Calculated properties

According to HSE06//r²SCAN+rVV10, bare Si(111), with adatoms and rest atoms (2×2) (cell area 1.53 nm²) has an energy of the slab's highest occupied electronic state, with the vacuum level at zero of -5.21 eV and an E_LUMO − E_vac of the slab of -4.15 eV. At the r²SCAN+rVV10 level, the etch step (*N)2SiF2 + HF(g) → (*N)SiF3 + *NH (HF breaking the Si-N back bond; once the site has reacted with 1 HF; the site also has a dative bond to *NH2) on β-Si3N4(0001) with a mixed termination of 6.0 NH and 6.0 F per nm² (in-plane cell area of 1.50 nm²) (remark: one edge is a state of the slab's back) shows an E_HOMO − E_vac of the slab before reaction of -6.47 eV and a slab conduction band minimum (CBM) including surface states, relative to vacuum, before reaction of -1.85 eV.